Computed values

Formula & Symmetry & Case & Method & Remark & Result \\
\hline
2H-aluminum nitride & - & point defect O$_\text{i}$, charge state 0, orientational average & PBEsol (partly with r2SCAN force constants) + T-matrix and Boltzmann transport & the same calculation in r2SCAN missed its lab check & 300 K lattice thermal conductivity at a defect density of 1E17 cm-3 312 W/(m K); lattice thermal conductivity κ$_L$ (300 K, 1e18 defects/cm³) 308 W/(m K); lattice thermal conductivity (LTC) with 1 × 10^19 defects/cm^3 at T = 300 K 277 W/(m K); κ$_{latt}$(300 K) at a defect concentration of 1×10²⁰ cm⁻³ 172 W/(m K); phonon thermal conductivity at 300 K and a defect density of 1 × 10²¹ cm⁻³ 66.6 W/(m K) \\
bixbyite In2O3 & Ia-3 & interstitial Cu, charge +1, no free-carrier scattering & PBEsol (partly with r2SCAN force constants) + T-matrix and Boltzmann transport & the same calculation in r2SCAN missed its lab check on dopants that give free carriers; the defect's scattering is probably a little low; rough, as an atom is too loosely held to be harmonic & 300 K lattice thermal conductivity at a defect density of 1E17 cm-3 12.7 W/(m K); lattice thermal conductivity κ$_L$ (300 K, 1e18 defects/cm³) 12.4 W/(m K); lattice thermal conductivity (LTC) with 1 × 10^19 defects/cm^3 at T = 300 K 10.6 W/(m K); κ$_{latt}$(300 K) at a defect concentration of 1×10²⁰ cm⁻³ 6.80 W/(m K) \\
β-silicon nitride & - & point defect O$_\text{N}$, +1 charged defects on the threefold-axis N site (2c), 1×10^20 per cm³, phonon scattering by free carriers not included, mean over crystal directions & HSE06 (partly with r2SCAN force constants) + T-matrix and Boltzmann transport & the same calculation in r2SCAN missed its lab check on dopants that give free carriers; the defect's scattering is probably a little low; this method makes the pure crystal's conductivity far too high & phonon thermal conductivity k$_{ph}$ at 300 K for a Casimir length of 20 nm 23.8 W/(m K); phonon thermal conductivity k$_{ph}$ at 300 K for a Casimir length of 100 nm 60.7 W/(m K); phonon thermal conductivity k$_{ph}$ at 300 K for a Casimir length of 1000 nm 129 W/(m K) \\
zinc-blende AlAs & F-43m & vacancy on As's site, charge +1, no free-carrier scattering & HSE06 (partly with r2SCAN force constants) + T-matrix and Boltzmann transport & the same calculation in r2SCAN missed its lab check on dopants that give free carriers; the defect's scattering is probably a little low; a lower structure may have been missed; this charge state may not be the stable one; rough, as an atom is too loosely held to be harmonic & 300 K lattice thermal conductivity at a defect density of 1E17 cm-3 98.5 W/(m K); lattice thermal conductivity κ$_L$ (300 K, 1e18 defects/cm³) 90.4 W/(m K); lattice thermal conductivity (LTC) with 1 × 10^19 defects/cm^3 at T = 300 K 60.6 W/(m K); κ$_{latt}$(300 K) at a defect concentration of 1×10²⁰ cm⁻³ 20.1 W/(m K); phonon thermal conductivity at 300 K and a defect density of 1 × 10²¹ cm⁻³ 4.55 W/(m K) \\
alpha-Al2O3 & R-3c & Sn on Al's site, charge +1, no free-carrier scattering, 1e20 defects/cm³, averaged over directions & r2SCAN + T-matrix and Boltzmann transport & this method missed its lab check on dopants that give free carriers & LTC at 300 K with the defect modelled solely by its mass difference ΔM 30.2 W/(m K) \\
4H-silicon carbide & P6$_3$mc & point defect H$_\text{i}$, polytype 4H, defect charge +1, defect conc. 1E20/cm3, excl. free-carrier scattering, directional avg. & r2SCAN + T-matrix and Boltzmann transport & this method missed its lab check on dopants that give free carriers; the defect's scattering is probably a little low; rough, as an atom is too loosely held to be harmonic & phonon thermal conductivity k$_{ph}$ at 300 K for a Casimir length of 20 nm 27.9 W/(m K); phonon thermal conductivity k$_{ph}$ at 300 K for a Casimir length of 100 nm 67.6 W/(m K); phonon thermal conductivity k$_{ph}$ at 300 K for a Casimir length of 1000 nm 127 W/(m K) \\
wurtzite gallium nitride & - & point defect Co$_\text{Ga}$, orientation-averaged, defect charge -1, spin moment 3 μ$_B$, concentration 1·10²⁰ cm⁻³, neglecting scattering by free electrons and holes & HSE06 (partly with r2SCAN force constants) + T-matrix and Boltzmann transport & the same calculation in r2SCAN missed its lab check on dopants that give free carriers; the defect's scattering is probably a little low; leaves out scattering by the defect's spin or reorientation & LTC at 300 K with the defect modelled solely by changes in interatomic force constants 184 W/(m K) \\
wurtzite beryllium oxide & P6$_3$mc & point defect P$_\text{Be}$, defects of charge +3 at 1×10²⁰ cm⁻³, no scattering by free electrons or holes, mean over crystal directions & r2SCAN + T-matrix and Boltzmann transport & this method missed its lab check on dopants that give free carriers; the defect's scattering is probably a little low & LTC at 300 K with the defect modelled solely by changes in interatomic force constants 158 W/(m K) \\
ZnInGaO4 & R3m & Ge on Zn's site, ordered model, charge +2, no free-carrier scattering, averaged over directions & r2SCAN + T-matrix and Boltzmann transport & this method missed its lab check on dopants that give free carriers; the defect's scattering is probably a little low; the real, disordered material conducts heat much less well & 300 K lattice thermal conductivity at a defect density of 1E17 cm-3 24.8 W/(m K); lattice thermal conductivity κ$_L$ (300 K, 1e18 defects/cm³) 24.7 W/(m K); lattice thermal conductivity (LTC) with 1 × 10^19 defects/cm^3 at T = 300 K 24.2 W/(m K); κ$_{latt}$(300 K) at a defect concentration of 1×10²⁰ cm⁻³ 20.9 W/(m K); phonon thermal conductivity at 300 K and a defect density of 1 × 10²¹ cm⁻³ 13.0 W/(m K) \\
magnesium oxide & Fm-3m & point defect Li$_\text{Mg}$, charge -1, defect conc. 1E20 cm-3, w/o free-carrier scattering & HSE06 (partly with r2SCAN force constants) + T-matrix and Boltzmann transport & the same calculation in r2SCAN missed its lab check on dopants that give free carriers; the defect's scattering is probably a little low & LTC at 300 K with the defect modelled solely by changes in interatomic force constants 48.2 W/(m K) \\
zinc-blende gallium arsenide & - & point defect Co$_\text{Ga}$, charge state -1, 3 unpaired electrons, free-carrier scattering neglected, defect concentration 1 × 10²⁰ cm⁻³ & r2SCAN + T-matrix and Boltzmann transport & this method missed its lab check on dopants that give free carriers; the defect's scattering is probably a little low; leaves out scattering by the defect's spin or reorientation; the change in the bonds probably reaches beyond the atoms calculated & LTC at 300 K with the defect modelled solely by changes in interatomic force constants 38.5 W/(m K) \\
diamond cubic Si & Fd-3m & interstitial H, charge -1, no free-carrier scattering, 1e20 defects/cm³ & HSE06 (partly with r2SCAN force constants) + T-matrix and Boltzmann transport & the same calculation in r2SCAN missed its lab check on dopants that give free carriers; from a small supercell, whose images affect the defect strongly & phonon thermal conductivity k$_{ph}$ at 300 K for a Casimir length of 20 nm 15.3 W/(m K); phonon thermal conductivity k$_{ph}$ at 300 K for a Casimir length of 100 nm 33.3 W/(m K); phonon thermal conductivity k$_{ph}$ at 300 K for a Casimir length of 1000 nm 63.5 W/(m K) \\
zinc-blende aluminum phosphide & F-43m & point defect Cu$_\text{Al}$, charge -2, defect conc. 1E20 cm-3, w/o free-carrier scattering & r2SCAN + T-matrix and Boltzmann transport & this method missed its lab check on dopants that give free carriers; the defect's scattering is probably a little low & phonon thermal conductivity k$_{ph}$ at 300 K for a Casimir length of 20 nm 10.3 W/(m K); phonon thermal conductivity k$_{ph}$ at 300 K for a Casimir length of 100 nm 20.1 W/(m K); phonon thermal conductivity k$_{ph}$ at 300 K for a Casimir length of 1000 nm 33.7 W/(m K) \\
C & Fd-3m & Pd on C's site, charge +1, 1 unpaired electron, no free-carrier scattering & HSE06 (partly with r2SCAN force constants) + T-matrix and Boltzmann transport & the same calculation in r2SCAN missed its lab check on dopants that give free carriers; leaves out scattering by the defect's spin or reorientation; rough, as it's largely extrapolated to long waves; rough, as its spin state depends on the k-points & phonon thermal conductivity at 300 K and a defect density of 1 × 10²¹ cm⁻³ 95.5 W/(m K) \\
cubic BAs & F-43m & H on As's site, neutral, H relaxed off the site, 1e20 defects/cm³ & r2SCAN + T-matrix and Boltzmann transport & this method missed its lab check & LTC at 300 K with the defect modelled solely by its mass difference ΔM 215 W/(m K); LTC at 300 K with the defect modelled solely by changes in interatomic force constants 95.3 W/(m K) \\
rutile GeO2 & P42/mnm & Sn on Ge's site, neutral, 1e20 defects/cm³, averaged over directions & r2SCAN + T-matrix and Boltzmann transport & this method missed its lab check & phonon thermal conductivity k$_{ph}$ at 300 K for a Casimir length of 20 nm 14.0 W/(m K); phonon thermal conductivity k$_{ph}$ at 300 K for a Casimir length of 100 nm 24.5 W/(m K); phonon thermal conductivity k$_{ph}$ at 300 K for a Casimir length of 1000 nm 37.3 W/(m K) \\
alpha-gallium oxide & - & point defect N$_\text{O}$, charge -1, defect conc. 1E20 cm-3, w/o free-carrier scattering & PBEsol (partly with r2SCAN force constants) + T-matrix and Boltzmann transport & the same calculation in r2SCAN missed its lab check on dopants that give free carriers; the defect's scattering is probably a little low & κ$_L$ (⊥ c, 300 K) 14.7 W/(m K); κ$_{ph}$(300 K) along c 15.3 W/(m K) \\
zinc-blende GeSi & - & point defect Ca$_\text{Si}$, ordered structure, charge state -2, off-center Ca, free-carrier scattering neglected & HSE06 (partly with r2SCAN force constants) + T-matrix and Boltzmann transport & the same calculation in r2SCAN missed its lab check on dopants that give free carriers; rough, as it's largely extrapolated to long waves; from a small supercell, whose images affect the defect strongly; the real, disordered material conducts heat much less well & phonon thermal conductivity at 300 K and a defect density of 1 × 10²¹ cm⁻³ 11.7 W/(m K) \\